First-principles data

Within RPBE on r²SCAN geometries, Au substituting for Ta (Au$_{Ta}$) in TaB$_{2}$ (P6/mmm) (remark: not checked against measurements) is found to have a solution energy of Au relative to bulk Au and bulk Ta of 4.90 eV. A C atom (bonded to H and 2 C, and to Ir of the surface; one of 3 alike) of intact adsorbed CpH on (111) surface of iridium with 25% of its fcc hollows occupied by oxygen in a 2×2 superstructure (areal coverage of 0.98 per square nanometer) was studied in r²SCAN ΔSCF on r²SCAN+rVV10 geometries (remark: not checked against measurements; a bond of the surface opens), where its core-level C 1s binding-energy shift (relative to C bonded to H and 2 C in gaseous CpH, a mean over 3 such atoms, after adding the adsorbate-free surface's work function) equals -0.74 eV, its initial-state part of the C 1s shift (relative to C bonded to H and 2 C in gaseous CpH, a mean over 3 such atoms, after adding the adsorbate-free surface's work function) equals 2.22 eV and its final-state (screening) part of the C 1s shift (relative to C bonded to H and 2 C in gaseous CpH, a mean over 3 such atoms, after adding the adsorbate-free surface's work function) equals -2.96 eV. Within HISS, interstitial H near the interface of ZrO2/SiO2 on Si(001) (2.4 Å into the amorphous ZrO2 from interface 2, the first interface of SiO2 with ZrO2, bonded to 1 O at charge +1, bonded to 2 Zr at charge -1, Fermi level at the VBM of Si, against H2 molecules) (remark: one site in one model; not converged with the cell's size; not checked against measurements) is found to have an E$_{f}$ (q = +1) of -0.84 eV. Within HSE06 on r²SCAN geometries, an O atom (bonded to 1 In, 1 Ga and 1 Zn at 1.85 to 2.21 Å) in amorphous mixed oxide of indium, gallium and zinc in the atomic proportions 3:1:1 (pristine, quenched model 7) (remark: such values missed their lab check; a learned potential made the glass) is found to have a ¹⁷O C_Q of 5.84 MHz. An N atom (bonded to 1 H at 1.05 Å, 1 N at 1.52 Å and 2 Si at 1.92 to 1.96 Å; 1.5 Å from the defect's centre; 2.2 Å into the amorphous Si3N4 from the interface at the metal face (0001) of Al0.25Ga0.75N) at an N dangling bond (backed by two Si and one Ga) (charge +1; 1.4 Å into the amorphous Si3N4 from the interface at the metal face (0001) of Al0.25Ga0.75N) in a stack of Si$_{3}$N$_{4}$ on polar Al$_{0.25}$Ga$_{0.75}$N surfaces was studied in PBEsol ΔSCF on HSE06 geometries (remark: atoms' shifts narrowly missed their lab check; one small model of the interface), where its N 1s core-level shift (CLS) referenced to the same atom in the defect-free cell equals 3.01 eV, its N 1s core-level shift in the initial-state approximation, with respect to the same atom in the absence of the defect equals 3.47 eV and its final-state relaxation contribution to the N 1s BE shift vs. the same atom with no defect equals -0.46 eV. the elementary step AlH$_{2}$Cl* → AlH$_{2}$* + Cl* on the Al/Cu-terminated θ-CuAl$_{2}$(101) surface was studied in rev-vdW-DF2 (remark: this method puts whole depositions too far uphill), where its energy of reaction with all species adsorbed separately equals 0.09 eV. interstitial O near the interface of amorphous Hf0.5Zr0.5O2 on amorphous SiO2 (1.2 Å into the amorphous Hf0.5Zr0.5O2 from interface 1, bonded to 3 Zr at charge +1, bonded to 3 Zr at charge -2) was studied in TASK (remark: one site in one model; includes a wider rearrangement of the stack; the defect moves or rebonds away from this site; not converged with the cell's size; the same calculation in HSE06 missed its lab check), where its effective U for charge state 0 equals 1.79 eV and its effective U for charge state -1 equals -0.44 eV. Ca on Al's site next to Mg on Al's site in wurtzite AlN (P63mc) (charge +1, spin 3/2, about Cs symmetry, nucleus: Mg with 4 N at 1.98 to 2.11 Å, part of the defect, 2.11 Å from the atom with the most spin) was studied in DD-PBE0 on HSE06 geometries (remark: a state with opposed spins is lower; the ground state is unsure), where its C$_{Q}$(²⁵Mg) equals 14.4 MHz and its net spin within the atom's Voronoi cell equals 0.006 electrons.